Computed values

Q: What does r2SCAN+rVV10 give for Be-doped orthorhombic Pbcn HfO2 with 3.12% of cation sites doped and charge-compensating O vacancies on 1.56% of O sites (lattice-matched to the polar phase's (001) plane under -2% biaxial strain, own minimum-energy orientation, cation disorder from a single Hf31BeO63 SQS)?
A: The effective coordination number around Be is 3.0, the average bond distance of Be to its bonded neighbors is 1.567 Å, the effective coordination number around Hf is 5.7, the average bond distance of Hf to its bonded neighbors is 2.072 Å, the effective coordination number around O is 2.8 and the average bond distance of O to its bonded neighbors is 2.049 Å.